First-principles data

formula  symmetry  method  Debye temperature from elastic constants [K]  measured
MgNbGa2  P4/mmm  SOGGA  397.5  -
BaLa3  P4/mmm  DFT-PBEsol  151.6  -
CaWSe4  I4_1/a  DFT-r2SCAN  141.3  -
Ta5MoN6  Imm2  DFT-PBEsol  536.4  -
NiP2  Pnnm  PET-OMAD-S (machine-learned potential)  525.0  -
SrSc2ZrO6  P-3m1  DFT-r2SCAN  487.8  -
Sc2AlN3  C2/m  DFT-PBEsol  933.9  -
MgIn2S4  I-4  DFT-PBEsol  234.3  -
WPdPt  Cmcm  DFT-PBEsol  353.8  -
ZrTiSi2O8  Immm  DFT-r2SCAN  867.7  -
Ti2MoSn  P4/mmm  DFT-HSE06  387.9  -
VB2  R-3m  DFT-r2SCAN  1016  VB2 (P6/mmm): Debye temperature 880 K
CaSnTeO6  P312  optPBE-vdW  433.9  -
Li2CdSiS2Te2  Fmm2  SevenNet-0+D3(BJ) (machine-learned potential)  150.9  -
CoPb2  I4/mcm  DFT-PBEsol  205.7  -
Sc2O2S  P-3m1  DFT-PBEsol  629.7  -